First-principles data

According to r²SCAN+rVV10, the reaction Si-O + H2 → Si-H + H-O of one molecule with one Si-O bond in porous organosilicate glass (SiCOH) with a CH3:Si ratio of 2:3 (Si27C18O45H54 model) (at one 1.62 Å bond picked as typical, with the attacked Si bonded to 3 O and 1 C, and the leaving O to 2 Si at an angle of 139° to the bond, at the transition state) (remark: the glass is a bond-switching model) has an imaginary wavenumber with the rest of the glass held still of 401 cm-1, a distance from the attacked Si to the leaving O of 1.88 Å, a distance from the attacked Si to the molecule's attacking H of 1.67 Å, a distance from the molecule's attacking H to the transferred H of 1.28 Å and a distance from the leaving O to the transferred H of 1.05 Å.

According to r²SCAN+rVV10, the reaction Si-H + HBr → Si-Br + H2 of one molecule with one Si-H bond in a-SiCN:H with 39 at.% H (modeled as Si36N22C28H54) (at one 1.49 Å bond picked as typical, with the attacked Si bonded to 2 H and 2 C, and the leaving H to 1 Si, at the transition state) (remark: the glass is a bond-switching model) has an imaginary wavenumber with the rest of the glass held still of 472 cm-1, a distance from the attacked Si to the leaving H of 1.95 Å, a distance from the attacked Si to the molecule's Br of 3.18 Å, a distance from the molecule's Br to the transferred H of 2.06 Å and a distance from the leaving H to the transferred H of 0.82 Å.